[r2SCAN] CePd4Al8 in I4/mmm: bulk modulus B0 = 128 GPa
[r2SCAN] SrRh3O6 in C2/m: bulk modulus B0 = 108 GPa
[r2SCAN] YTi31C32 in Pm-3m: ΔEf = -0.93 eV/atom
[r2SCAN] Ta6Au3N2 in P63/mcm: average volume per atom = 15.4 Å3/atom
[PBEsol] CaRh2Zn3(30-31) surface in P6/mmm: vacuum work function = 3.82 eV
[r2SCAN] BeAlB3O7(2 2 1) surface in C2221: surface energy per unit area = 1.37 J/m²
[r2SCAN] W4Si8N16F in P63mc: average volume per atom = 11.8 Å3/atom
[r2SCAN+rVV10] Na2CdTiSe4(2 3 0) surface in Pc: surface energy per unit area = 0.38 J/m²
[r2SCAN] Ta9S5 in Aem2: total magnetic moment per atom = 0.00 μ_B/atom
[r2SCAN] ErSc4SbAs4 in I4/m, face: (0 0 1): mean specific surface energy of the Wulff polyhedron = 0.66 J/m², fraction of the Wulff shape covered by the predominant {hkl} family = 63 %, particle flatness (Wulff model) = 1.17, elongation of the equilibrium morphology = 1, sphericity of the Wulff shape = 0.80, formation energy of a 5 nm nanoparticle = -1.354 eV/atom
[r2SCAN+rVV10] NaLaSe2 in R-3m: ΔEf = -2.01 eV/atom
[r2SCAN] ScPd7 in I4/mmm: calculated energy gap = 0.00 eV
[r2SCAN+U] CrTi23O48 in P1, element: O: surface oxygen vacancy formation energy = 3.86 eV
[r2SCAN] Ta14AuS2 in I4/mmm: ΔEf = -0.17 eV/atom
[r2SCAN] Sc2O2Te in I4/mmm: elongation of the equilibrium morphology = 1
[r2SCAN] NaLaTi2O6(0 1 1) surface in Pmn21: surface energy per unit area = 1.21 J/m²
[r2SCAN] Li11Ti5O16 in P-1: density = 3.35 g cm⁻³
[r2SCAN] UB6O12 in R-3: average volume per atom = 14.3 Å3/atom
[r2SCAN+rVV10] IrP3O9 in P-6c2: density = 4.10 g cm⁻³, energy above the lowest-energy combination of other phases = 32 meV per atom, crystal binding energy relative to isolated atoms = 5.31 eV/atom
[G0W0 with spin-orbit coupling] InGeO3 in P-31m: calculated energy gap = 3.51 eV
[r2SCAN] InTi4N5 in P-31m, V_In^{×}: vacancy-induced change in total magnetic moment = 0.00 μB
[r2SCAN] TlPb15Te16 in Im-3m: elastic shear modulus = 22 GPa, modulus of elasticity in tension = 56 GPa
[r2SCAN] Ca3Pd15Bi2 in P63/mmc: average volume per atom = 17.2 Å3/atom
[r2SCAN] ScZrCu2As3 in P63mc: bulk modulus B0 = 108 GPa